Q: What does MACE-MPA-0 (machine-learned potential) give for a (110)-oriented Mn₂NiAl₃ surface (space group P4/mmm, No. 123) (7.8 Å thick)?
A: The surface energy is 1.73 J/m².

Q: What does mBEEF give for a (100)-oriented YbCr₂Si₂ surface (space group I4/mmm, No. 139) (5.6 Å thick) (remark: doubtful: it includes the strain energy of another functional's geometry)?
A: The surface energy is 1.19 J/m².

Task: estimate the MACE-MPA-0 (machine-learned potential) result for the (100) surface of TeO2 (space group Ima2) (10.4 Å film) (remark: doubtful: the cells may differ in a second way, such as a distortion that only some of them made, so their differences needn't come from the stated change).
Answer: surface energy 0.32 J/m²

Task: estimate the hybrid DFT (HSE06) result for a (110)-oriented ScZrRuIr surface (space group F4̄3m, No. 216) (9.1 Å thick) (remark: doubtful: it includes the strain energy of another functional's geometry).
Answer: surface energy 2.35 J/m²

Q: What does HSEsol give for a (010)-oriented Co₆Ni₃Cu surface (space group Amm2, No. 38) (12.3 Å thick) (remark: doubtful: it includes the strain energy of another functional's geometry)?
A: The surface energy is 2.29 J/m².

Q: What does hybrid DFT (HSE06) give for a (001)-oriented Pb₈Te surface (space group I4/mmm, No. 139) (5.0 Å thick) (remark: doubtful: it includes the strain energy of another functional's geometry)?
A: The surface energy is 0.19 J/m².

Task: estimate the hybrid DFT (HSE06) result for a (010)-oriented ordered Cd₀.₆Zn₀.₄Te surface (space group Cm, No. 8) (6.7 Å thick).
Answer: surface energy 0.26 J/m²

Q: What does DFT (r2SCAN) give for the (11-20) surface of CeAl2Ge2 (space group P-3m1) (8.5 Å film) (remark: doubtful: it includes the strain energy of another functional's geometry)?
A: The surface energy is 0.96 J/m².